{"compound": "WMoRu5Co", "space_group": "Amm2", "system": "Pd-on-Co substitution, substituted fraction x = 1/4", "method": "DFT-r2SCAN", "substitution energy [eV]": -0.32}
{"compound": "Sc3In2Te6", "space_group": "C2/m", "system": "Bi-on-In substitution, substituted fraction x = 1/6", "method": "SOGGA11", "remark": "doubtful: it includes the strain energy of another functional's geometry", "substitution energy [eV]": 0.75}